DFT (r2SCAN) run on europium iron hydride Eu2FeH6 (space group Fm-3m, no. 225), -1% (001) biaxial strain finished: total magnetic moment per atom = 1.56 μ_B/atom